First-principles data

Crystal  Case  Theory  Remark  Initial-state part of BE(O 1s) − BE(1s of O bonded to 2 H in H$_2$O gas) [eV]
α-cristobalite SiO$_2$(101) slab terminated by 2.4 Me3SiO and 2.4 OH groups per nm² of surface  O atom (in O2; bonded to O, and to Si of the surface) of reacted O2 (turned into CH3O2 (with CH3 from the slab, on Si)), θ = 0.61 nm⁻²  r2SCAN ΔSCF on r2SCAN+rVV10 geometries  not checked against measurements; one of several forms of this termination; other products may be lower  1.08